First-principles data

C28H16Cu2FeN12 (P-1) by r²SCAN+rVV10 => volume 11.0 Å³ per atom